DFT results

1. Pb2Sn2S2TeSe (space group Pm), 3 + 3 superlattice: DFT-PBEsol calculated band gap 0.00 eV